{"compound": "HgBr2", "space_group": "No. 164", "system": "2D slab, 2-layer slab", "method": "mBEEF", "ionization energy [eV]": 7.5}